Σ9 (221)[1-10] symmetric tilt grain boundary in fluorite CoSi2 with Ti at the Si site, number of solute atoms per unit GB area = 0.79 nm⁻²; DFT-PBEsol (remark: not checked against measurements); lowest segregation energy relative to the same kind of site in bulk CoSi2 (negative if bound): -1.39 eV